First-principles data

1. [RhCl(OH)(H$_2$O)$_4$]⁺ cation in water, octahedral, S = 0: ωB97M-V/SMD//B3LYP-D4 with no outer waters intrinsic atomic orbital charge on Rh 1.29 e, intrinsic atomic orbital charge on the Cl ligand -0.54 e, mean intrinsic atomic orbital charge per water ligand 0.20 e, intrinsic atomic orbital charge on the hydroxide ligand -0.54 e, intrinsic atomic orbital charge on the most positive H 0.446 e